DFT results

compound & space group & case & theory & electronic DOS in a window of about ±0.2 eV centered on the Fermi energy [states/eV per atom] & uniaxial tensile stress (negative in compression) [GPa] \\
\hline
Al₈BaZr & C2/m & uniaxial strain ∥ [010]: +3.6%, transverse dimensions constant & PBEsol & 0.422 & 3.111 \\